hexagonal barium arsenide (BaAs) (P6̄2m, No. 189), T = 300 K
functional: r2SCAN+rVV10
50% quantile of the κ_L-weighted phonon frequency distribution: 41 cm-1
90% quantile of the κ_L-weighted phonon frequency distribution: 89 cm-1

tetragonal ZnBeSi₂N₄ (I4̄, No. 82), T = 600 K
functional: DFT-r2SCAN
50% quantile of the κ_L-weighted phonon frequency distribution: 109 cm-1
90% quantile of the κ_L-weighted phonon frequency distribution: 406 cm-1

rock salt MnN (Fm3̄m, No. 225), T = 300 K
functional: DFT-r2SCAN
50% quantile of the κ_L-weighted phonon frequency distribution: 136 cm-1
90% quantile of the κ_L-weighted phonon frequency distribution: 297 cm-1

monoclinic magnesium tantalum vanadium oxide (Mg₂Ta₂VO₈) (C2/c, No. 15), T = 300 K
functional: r2SCAN+U
50% quantile of the κ_L-weighted phonon frequency distribution: 55 cm-1
90% quantile of the κ_L-weighted phonon frequency distribution: 220 cm-1